First-principles data

Formula, Space group, Case, Theory, Remark, μ_Re in the PAW sphere at defect charge state q = +2 [μB], μ_Re in the PAW sphere at defect charge state q = +1 [μB], μ_Re in the PAW sphere at defect charge state q = 0 [μB]
Pb2ZrTiO6, R3m, Re on Ti's site, DFT-r2SCAN, the spin is unsure; this charge state isn't settled, 0.74, 1.53, 2.34